HISS + transition-state theory with a kT/h prefactor gives an O vacancy near an interface of the HfO₂/SiO₂/Si(110) stack (2.0 Å into the amorphous SiO2 from interface 3, the second interface of SiO2 with HfO2, total charge +1, reaction: H in the O vacancy → the vacancy + H on a nearby anion) (remark: one path at one site in one model; not checked against measurements) a log10 kf (kf in s⁻¹, ZPE-corrected) at 125 °C of -24.0 and a log10 kf (kf in s⁻¹, ZPE-corrected) at 400 °C of -8.7.
HISS + transition-state theory with a kT/h prefactor predicts that a Si dangling bond (backed by two C and one O) near the interface of SiO2 on 3C-SiC(001) (0.7 Å into the 3C-SiC from interface 1, total charge 0, reaction: Si• + H2 → Si-H + H) (remark: one path at one site in one model; the same calculation in HSE06 missed its lab check) has a log10 kf (kf in s⁻¹, ZPE-corrected) at 125 °C of 5.7 and a log10 kf (kf in s⁻¹, ZPE-corrected) at 400 °C of 8.9.
r²SCAN+rVV10 + transition-state theory with a kT/h prefactor predicts that a Si dangling bond (backed by three Si) near the interface of HfO2 on Si(001) (0.6 Å into the Si from interface 1, the upper (001) face of Si against HfO2, total charge 0, reaction: Si-H + H′2 → Si-H′ + HH′) (remark: one path at one site in one model; an end point may not be fully relaxed; more than one step, with one saddle converged; the same calculation in HSE06 missed its lab check) has a log10 kf (kf in s⁻¹, ZPE-corrected) at 125 °C of -13.2, a log10 kf (kf in s⁻¹, ZPE-corrected) at 400 °C of -2.3, a log10(k_reverse [s⁻¹]) at 125 °C, incl. ZPE of -12.2 and a log10(k_reverse [s⁻¹]) at 400 °C, incl. ZPE of -1.7.
r²SCAN+rVV10 + transition-state theory with a kT/h prefactor predicts that near-interface oxygen vacancy in a-Hf₀.₅Zr₀.₅O₂/a-SiO₂ (1.9 Å into the amorphous SiO2 from interface 1, total charge 0, reaction: Si-Si + H2 → Si-H + H-Si) (remark: one path at one site in one model; may include a change elsewhere in the stack; not checked against measurements) has a log10 kf (kf in s⁻¹, ZPE-corrected) at 125 °C of -21.7, a log10 kf (kf in s⁻¹, ZPE-corrected) at 400 °C of -7.3, a log10(k_reverse [s⁻¹]) at 125 °C, incl. ZPE of -11.4 and a log10(k_reverse [s⁻¹]) at 400 °C, incl. ZPE of -1.3.